DFT results

Crystal	Space group	Method	Remark	Result
CaAg2SiSTe3	Cm	DFT-PBEsol	-	hole eff. mass (directional harmonic avg.) 0.430 m_0; isotropic shear modulus μ (Hill approximation) 11.48 GPa; Hill-averaged Young's modulus 31.21 GPa; VRH Poisson's ratio 0.360; polycrystalline longitudinal elastic wave velocity vl 3.180 km/s
Br8 Ca1 Ra2 Sr1	C2/m	r²SCAN+D4	doubtful	hole eff. mass (directional harmonic avg.) 1.142 m_0
Cd3ZnSe3Te	P3m1	DFT (LDA)	-	hole eff. mass (directional harmonic avg.) 0.162 m_0
Pt2 S6 Zr1	C2/m	DFT-r2SCAN	-	hole eff. mass (directional harmonic avg.) 1.448 m_0
Hf4 S1 Se7	Cm	DFT (LDA)	doubtful: the gap is so narrow that the bands may be inverted	hole eff. mass (directional harmonic avg.) 0.275 m_0
Al4 As1 Sb3	P-43m	DFT-r2SCAN	-	hole eff. mass (directional harmonic avg.) 0.208 m_0; highest Γ-point phonon frequency of the simulation cell 357.1 cm-1; ΔE_mix vs. F-43m AlAs and F-43m AlSb 26.66 meV per atom
CaBe5As4	P-3m1	DFT-PBEsol	doubtful: the gap is so narrow that the bands may be inverted	hole eff. mass (directional harmonic avg.) 0.261 m_0
Ag1 Al1 In4 Se8	P-42m	r²SCAN+SOC	doubtful	hole eff. mass (directional harmonic avg.) 1.044 m_0
Al1 Ga1 In2 O6	P-6m2	PBEsol+D3(BJ)	-	hole eff. mass (directional harmonic avg.) 1.681 m_0
Cd2 Mg1 Se4 Zn1	P3m1	OFR2	-	hole eff. mass (directional harmonic avg.) 0.340 m_0
BaAu2SnSe4	I222	TASK	-	hole eff. mass (directional harmonic avg.) 0.636 m_0
Br1 Cl3 Cs1 O1 Ta1	P1	DFT-r2SCAN	doubtful	hole eff. mass (directional harmonic avg.) 2.100 m_0
CsIrSe2	R-3m	DFT-PBEsol	-	hole eff. mass (directional harmonic avg.) 0.621 m_0; isotropic shear modulus μ (Hill approximation) 35.77 GPa; Hill-averaged Young's modulus 90.36 GPa; c11 143.2 GPa; c12 42.07 GPa
Al1 Cu2 Sc1 Se4	I-42m	TASK	-	hole eff. mass (directional harmonic avg.) 1.300 m_0
Ba1 Mg4 O5	C2/m	DFT (LDA)	-	hole eff. mass (directional harmonic avg.) 0.916 m_0
Ac1 Li2 Na1 P2	P-3m1	DFT-r2SCAN	-	hole eff. mass (directional harmonic avg.) 0.471 m_0